Y₂Ag₃In (Fmmm) by r²SCAN -> first-neighbor distance r(Ag–Ag) 2.76 Å, dNN(Ag–In) 2.77 Å, dNN(Y–Ag) 3.22 Å
NiRu₃P₄ (Pm) by r²SCAN -> 450 nm reflectance 45 %, 550 nm reflectance 46 %, 633 nm reflectance 48 %, 650 nm reflectance 48 %
BiMnSe₂Br (Pnma) by r²SCAN+rVV10 -> EFG Vzz (Bi) -23.9 ×10²¹ V/m², (Vxx − Vyy)/Vzz at the Bi site 0.16, size of the Bi NMR quadrupolar coupling CQ 243 MHz, highest zero-field quadrupole resonance frequency of the Bi nuclei 40.5 MHz, EFG Vzz (Mn) -2.43 ×10²¹ V/m², (Vxx − Vyy)/Vzz at the Mn site 0.43
BaPo(BO₃)₂ (R-3) by r²SCAN -> electron effective mass m* 0.84 m₀
Ba₂ZnB₆O₁₂ (P-1) by r²SCAN shifted to the HSE06 gap -> direct-transition absorption onset at α = 1 × 10⁴ cm⁻¹ 6.76 eV, theoretical onset energy in excess of the band gap Eg 0.73 eV, direct-transition absorption onset at α = 10 × 10⁴ cm⁻¹ 7.93 eV, α_direct at λ = 589 nm 0.00 per μm, ideal solar cell efficiency η (thickness L = 0.5 μm, direct absorption) 0.0 %
Sr2Pd6GaAs (R-3m) by r²SCAN -> interband part of Im ε(ω) at a photon energy of 3 eV 9.8, interband part of Im ε(ω) at a photon energy of 5 eV 4.3
C₁₃H₁₇Cl₂N₅O₂Pt (P-1) by r²SCAN+rVV10 -> ΔE_hull 245 meV/atom, E_coh 4.66 eV atom⁻¹, D_calc 2.19 g/cm^3, E_form (SOC) -0.203 eV atom⁻¹
RbLiSiF6 (P312) by r²SCAN shifted to the HSE06 gap -> long-wavelength limit of the optical refractive index n∞ 1.35, ε∞ 1.81, index of refraction at 589 nm 1.35, optical anisotropy Δn in the long-wavelength limit 0.004, birefringence at 589 nm 0.004, Vd 140